Simulation summary

| Crystal | Space group | Case | Functional | Remark | Electron affinity [eV] |
|---|---|---|---|---|---|
| monoclinic Ba4ErRu3O12 (barium erbium ruthenium oxide) | Cm, no. 8 | (11-1) surface plane, BaO-terminated, with BaO beneath, from the bulk band edges | r2SCAN | 4f levels left out | 2.29 |
| half-Heusler ScNiBi | F-43m | (110) surface, ending in ScNiBi over ScNiBi, from the bulk band edges | r2SCAN | - | 3.56 |
| cubic Cd3BeSe4 (cadmium beryllium selenide) | P-43m, no. 215 | (210) surface plane, terminated by a half-occupied layer of Cd, with Se beneath, from the bulk band edges | HSE06 | - | 4.21 |
| cubic LiSbF4 | P2_13, no. 198 | (100) surface plane, F-terminated, with F, Sb and Li beneath, from the bulk band edges | r2SCAN | - | 1.71 |
| triclinic CuSnF6 (copper tin fluoride) | P-1, no. 2 | (10-1) surface plane, terminated by a half-occupied layer of F, with 2 F and CuSn beneath, from the bulk band edges | HSE06 | - | 5.44 |
| tetragonal Hf2Pt2InSb (hafnium platinum indium antimonide) | I-42d, no. 122 | (112) surface plane, InSb-terminated, with 2 Pt beneath, from the bulk band edges | r2SCAN | - | 3.71 |
| monoclinic La2Zr2O7 (lanthanum zirconium oxide) | C2/m, no. 12 | (110) surface plane, O-terminated, with O and La beneath, from the bulk band edges | r2SCAN | - | 2.07 |
| monoclinic ordered Mg0.8Zn0.2O | C2/m, no. 12 | (201) surface plane, terminated by a half-occupied layer of Zn, with O beneath, from the bulk band edges | r2SCAN | - | 0.94 |
| tetragonal CoSr2Ge2O7 | P-42_1m, no. 113 | (100) surface plane, O-terminated, with Sr beneath, from the bulk band edges | r2SCAN+U | - | 3.39 |
| orthorhombic ordered Sr0.5Ca1.5Sn | Pmc2_1, no. 26 | (010) surface plane, Ca-terminated, with Sn beneath, from the bulk band edges | r2SCAN | - | 2.39 |
| tetragonal Al2WO6 (aluminum tungsten oxide) | P4_2/mnm, no. 136 | (110) surface plane, terminated by O (out of 3 O), with 2 O (out of 3 O) and Al4W2O6 beneath, from the bulk band edges | r2SCAN | - | 5.97 |
| orthorhombic CdSb2 (cadmium antimonide) | Pna2_1, no. 33 | (010) surface plane, Cd-terminated, with Sb and Sb beneath, from the bulk band edges | r2SCAN+rVV10 | - | 3.48 |
| cubic ordered Mg0.75Zn0.25O | Pm-3m, no. 221 | (100) surface plane, Mg2O2-terminated, with MgZnO2 beneath, from the bulk band edges | HSE06 | - | 1.00 |
| monoclinic InAgSeS | Cc, no. 9 | (110) surface plane, Ag-terminated, with Se beneath, from the bulk band edges | r2SCAN+rVV10 | - | 4.91 |
| monoclinic Sr2FeUO6 (strontium iron uranium oxide) | P2_1/c, no. 14 | (010) surface plane, O-terminated, with O beneath, from the bulk band edges | r2SCAN+U | - | 3.96 |
| CaCO3 | P-1 | (001) surface, ending in O over O and CaC, from the bulk band edges | r2SCAN | - | 1.06 |